Simulation summary

When CrTeSe₄ (space group C2/m, No. 12) is calculated with r2SCAN+rVV10, the number of 3d electrons per chromium atom in filled states is 4.8, the band center ε_3d − EF of occupied Cr states is -2.25 eV, the number of 5s electrons per tellurium atom in filled states is 1.9, the band center ε_5s − EF of occupied Te states is -12.20 eV, the number of 5p electrons per tellurium atom in filled states is 3.2 and the number of 4p electrons per selenium atom in filled states is 4.4.
When PuInTlCl₆ (space group Pc, No. 7) is calculated with r2SCAN+U, the convex hull distance ΔE_hull is 155 meV/atom and the density ρ is 4.81 g/cm^3.
When BaAg2Te2 (space group I4/mmm) is calculated with r2SCAN+rVV10 shifted to the HSE06 gap, the refractive index at 589 nm (E ⊥ c) is 3.18 and the nc(589 nm) is 4.27.
When PtCoSr₂N (space group P4/mmm, No. 123) is calculated with r2SCAN, the bulk modulus is 78 GPa.
We ran r2SCAN on Al₄GaAu₃Sr₂ (space group P4̄m2, No. 115) and found that its closest Au–Al contact distance is 2.57 Å, its closest Ga–Al contact distance is 2.64 Å and its closest Sr–Al contact distance is 3.37 Å.
When LaNi3In6 (space group Pmmn) is calculated with r2SCAN, the small-sphere absorption in water over the 400–700 nm range is 13 μm²/μm³ and the small-sphere absorption in water over the 700–1350 nm range is 5.4 μm²/μm³.
When In₃Rh₂NiMg₃ (space group P6̄2m, No. 189) is calculated with r2SCAN, the atomic volume is 17.4 A^3/atom.
When RhW₂B₂ (space group Immm, No. 71) is calculated with r2SCAN, the calculated energy gap including spin-orbit interaction is 0.00 eV.
We ran r2SCAN+U on WDyBa₂O₆ (space group C2/m, No. 12) and found that its electron effective mass along the a axis is 0.54 m₀ and its me* along b is 0.55 m₀.
When HfGeSe₄ (space group Cmc2₁, No. 36) is calculated with r2SCAN+rVV10, the electron effective mass along the a axis is 0.35 m₀, the effective electron mass in the c direction is 0.54 m₀ and the me* along b is 0.70 m₀.
We ran HSE06 on K3ZnFe2F9 (space group C2) and found that its calculated direct gap Eg^dir is 3.71 eV.
When Sr2GaSnTe5 (space group Cmc21) is calculated with r2SCAN+rVV10, the density of states at the Fermi level is 0.36 per eV per atom.
We ran r2SCAN+U on ScCrO3 (space group P213) and found that its Curie–Weiss temperature is -24 K.
When Bi₂Sr₆AsS (space group P2₁/c, No. 14) is calculated with r2SCAN+rVV10, the atomic volume is 36.5 A^3/atom.
We ran r2SCAN on Ag₃YLa₂ (space group P4/mmm, No. 123) and found that its bare Drude plasma energy is 4.56 eV, its smallest eigenvalue of the unscreened plasma frequency tensor is 3.85 eV, its lowest plasmon energy is 11.02 eV, its negative of the ratio of the real to the imaginary part of the permittivity at 633 nm is 0.47, its percentage of solar radiation absorbed by an opaque slab is 40 % and its visible light transmittance of a 10 nm film is 40 %.
We ran r2SCAN+rVV10 on C₁₆H₁₀F₁₀KNO (space group P1̄, No. 2) and found that its electron DOS effective mass is 0.91 m₀, its effective density of states at the conduction band edge at 300 K is 2.2e+19 per cm³, its gap to the next-higher conduction band is 0.55 eV, its mdh* is 17 m₀, its effective density of states in the valence band at 300 K is 1.7e+21 per cm³ and its splitting of the top two valence bands is 0.02 eV.